Simulation summary

1. reaction Si2H6* → 2 SiH3* on Si/Ti-terminated C54-TiSi2(131) (axes a < b < c): r2SCAN+rVV10//rev-vdW-DF2 (remark: the same calculation in rev-vdW-DF2 missed its lab check) activation barrier from the adsorbed reactant 0.74 eV, energy of the transition state relative to the gas-phase reactant -1.02 eV
2. third transition state in the aqueous cleavage of the Ti-N bond of Ti(OOH)(OH)2-NHTi(OH)3 (a cluster model of titanium nitride in peroxide) by HF2⁻, 3 further explicit waters, etchant at 1 mol/L, a path on which the metal first binds the new group; at this point: Ti-N breaks: ωB97M-V/SMD//B3LYP-D4 Ti-N Wiberg bond order (bond to the leaving group) 0.04, intrinsic atomic orbital charge on the central Ti 1.47 e, intrinsic atomic orbital charge on the leaving N -0.89 e
3. β-Si3N4 (0001) with surface densities of 6.0 nm⁻² for OH and 6.0 nm⁻² for NH, F atom (bonded to N of the surface; accepting an H bond from O) of reacted F2 (split into HF (with H from the slab, with no bond to the surface) and F (on N)), surface coverage 0.67 nm⁻²: HSE06 ΔSCF on r2SCAN+rVV10 geometries (remark: not checked against measurements; the surface is metastable, as it has a lower form; other products may be lower; less sure, as electrons probably drifted into a level that the hole pulls down) core-level F 1s binding-energy shift (relative to F bonded to F in gaseous F2) -4.79 eV
4. SiH4* + Br* → SiH3* + HBr* on Mo(110) (6.2 Br/nm² precoverage), 1.12 nm² of surface per periodic cell: r2SCAN+rVV10//rev-vdW-DF2 (remark: not checked against measurements; an adsorbed state may be short-lived; it may split as it lands) reaction energy (each species adsorbed separately) 1.61 eV
5. N dopant at the O site of amorphous In-Zn-O with cation ratio In:Zn = 1:2, former O site (4 × In, originally 2.11, 2.13, 2.26, 2.32 Å), EF at CB edge, vs. 1/2 N2 and 1/2 O2: HSE06 (relaxed in HSE06) (remark: a learned potential made the glass; not checked against measurements, and a related check on crystals missed; one site in one model; includes a lasting rearrangement of the glass) formation energy (charge +1) 4.97 eV
6. clean Ru(0001), tricarbonyl(trimethylenemethane)ruthenium adsorbed on a full inhibitor layer of benzaldehyde (bound by benzaldehyde → C7H5O* + ½ H2; 2.5 per nm²), cell footprint 1.57 nm²: r2SCAN+rVV10 shortest distance from the molecule's H to an inhibitor's H 2.21 Å, height of the precursor's Ru above the undisturbed layer's top heavy atom 0.3 Å, net Bader charge of the adsorbed molecule -0.01 e
7. non-crystalline SiO2 carrying 4.1 Si-CH3 moieties per nm², etch step (*O)2Si(CH3)2 + HF(g) + NH3(g) → (*O)2SiF(CH3) + CH4(g) + NH3(g) (HF replacing CH3, with NH3 as the proton's relay), site: Si, initial bonds: O 1.64 Å, O 1.65 Å, C 1.84 Å, C 1.85 Å, bond broken: 1.84 Å, cell area: 1.45 nm²: transition-state theory on rev-vdW-DF2//r2SCAN+rVV10 (remark: r2SCAN+rVV10 missed its lab check on barriers; a higher saddle may lie on the way; may include the release of crowding strain; one patch of a glass that a learned potential made; one site of one small amorphous model) log10 of the rate constant of crossing the barrier in s⁻¹ (from the adsorbed state, 25 °C) -11.7, log10 of the rate constant of crossing the barrier in s⁻¹ (from the adsorbed state, 250 °C) -2.0, log10 of the rate constant of crossing the barrier in s⁻¹ (from the adsorbed state, 600 °C) 3.1
8. Ni adatom on bare TiN(111), Ti-terminated: rev-vdW-DF2 (remark: the program warned about an electronic state) distance to the nearest Ti atom (at its lowest site) 2.43 Å, height above the clean surface's outermost atom (at its lowest site) 1.76 Å, Bader charge (at its lowest site) -0.84 e, magnitude of its Hirshfeld spin moment (at its lowest site) 0.19 μB
9. TiRuP (titanium ruthenium phosphide) (P-62m, hexagonal), at the r2SCAN equilibrium geometry: r2SCAN meta-GGA mean Fermi velocity 2.16 ×10⁵ m/s
10. reaction Ta(CH3O)N* → TaN* + CH3O* on N-terminated ε-TaN(10-11): optB88-vdW//rev-vdW-DF2 (remark: this method puts whole depositions too far uphill) reaction energy (each species adsorbed separately) 0.01 eV
11. atomic O adsorbed on amorphous Si2N2O with 1.7 NH2, 3.4 OH and 3.4 NH per nm², coverage of 0.85 nm⁻²: ωB97M-V//r2SCAN+rVV10 (remark: not checked against measurements; one small patch, and a learned potential made the glass; the surface is metastable, as it has a lower form; a bond of the surface opens) adsorption energy (negative if bound) -3.41 eV, adsorption energy (against half a free O2 molecule) -0.74 eV
12. vacuum-separated Hf0.5Zr0.5O2 (101) slab containing 6 cation planes and constructed from the tetragonal structure (space group P42/nmc), indexed on a 3.6 × 3.6 × 5.2 Å cell, Hf and Zr in alternate planes, bare, doped with 2 La for Hf and 1 O vacancy per 45 Å² cell, dopants in the middle layers: PBEsol on r2SCAN+rVV10 geometries (remark: not checked against measurements; includes the doped film's leaving its phase) solution energy (taking up hexagonal La2O3 and giving off monoclinic HfO2) -0.439 eV per La, magnitude of the change on doping in the vacuum-level step 0.42 eV